Calculated properties

[r2SCAN-D4//ωB97X-D3(BJ)] the gas-phase ligand exchange MoCp2Cl2 + AlCl3 → MoCpCl3 + AlCpCl2 (remark: not checked against measurements): enthalpy of reaction at 298 K = 76.2 kJ mol⁻¹
[CCSD(T)//ωB97X-D3(BJ)] gas-phase ligand exchange TiHCpCl2 + AlH3 → TiH2CpCl + AlH2Cl (remark: not checked against measurements): enthalpy of reaction at 298 K = 32.9 kJ mol⁻¹